Calculated properties

Al2TeS (Fmmm) by DFT-PBEsol -> atomic volume 23.6 Å³ per atom
ordered Hf₀.₅Zr₀.₅NiSi₂ (Pm) by PET-OMat-S (machine-learned potential) -> wavenumber of the lowest-lying optical phonon at the Brillouin zone centre (negative if imaginary) 91.52 cm⁻¹
TiSe₂O₆ (P2₁/c), -1.5% isotropic strain within the (100) plane by DFT-PBEsol -> theoretical band gap Eg 2.44 eV
LaLuAl₂O₆ (I-42m), +2% axial strain in the [110] direction by MACE-MPA-0 (machine-learned potential) -> atomic volume 10.7 Å³ per atom
WNbSe₃Te (P3m1), +1% isotropic strain within the (0001) plane by rev-vdW-DF2 -> average DOS within approximately ±0.2 eV of the Fermi level 0.514 states/eV per atom, ΔE vs. the undeformed cell 2.278 meV per atom, half-trace of the in-plane stress tensor (compression negative) 1.771 GPa
K₂Au₃ (Immm), +1.2% isotropic strain within the (001) plane by PET-MAD-S 1.6 (machine-learned potential) -> ΔE vs. the undeformed cell 2.865 meV per atom, half-trace of the in-plane stress tensor (compression negative) 1.377 GPa
anatase (TiO₂), under biaxial strain of +1.6% in the (100) plane, other dimensions fixed by GFN1-xTB (tight binding) (remark: doubtful) -> me* 1.11 mₑ [expt.: unstrained TiO2 (anatase, I41/amd): electron mass 1 m_e (smallest effective mass, slightly oxygen-deficient)]
InSe, two-dimensional (2D) nanosheet, strained -2% along both in-plane axes by DFT-PBE -> E_vac − E_VBM 6.05 eV